gaseous Co(CO)(NO)(thf)⁻, doublet, in loosely held pieces, anion of: carbonyl(nitrosyl)(tetrahydrofuran)cobalt by ωB97X-D3(BJ) -> net atomic charge of cobalt in the Hirshfeld scheme -0.10 e, integrated spin density on the Co atom (Hirshfeld partitioning) -1.21
gaseous Co(CO)(NO)(PMe3), name: carbonyl(nitrosyl)(trimethylphosphine)cobalt by ωB97X-D3(BJ) -> net atomic charge of cobalt in the Hirshfeld scheme 0.01 e, q_Hirshfeld(CO) -0.06 e, Hirshfeld population charge on the nitrosyl ligand -0.24 e, total Hirshfeld charge on trimethylphosphine (PMe3) 0.29 e